1. Ba7LaCu4(CO4)(AsO4)7 (Pm): r2SCAN+U net magnetic moment 0.00 μB per atom
2. La4In2O4Te3 (I4/mmm): r²SCAN net magnetic moment 0.00 μB per atom
3. Hg6Pd2S6Ta3 (#150): r²SCAN net magnetic moment 0.00 μB per atom
4. Ir3TaTi2 (#51): r²SCAN net magnetic moment 0.00 μB per atom
5. AlCo2Nd (#51): r²SCAN (remark: 4f moments left out; the magnetic order is undecided) net magnetic moment 0.90 μB per atom
6. CoCrP (#189): r²SCAN net magnetic moment 0.00 μB per atom
7. ZrO2 (P-62m): r²SCAN net magnetic moment 0.00 μB per atom
8. Ba7Ca8O16Sn (#6): r2SCAN0 net magnetic moment 0.00 μB per atom